Simulation summary

* ReOsIr2 [Cmcm], no spin: PBE K0 377 GPa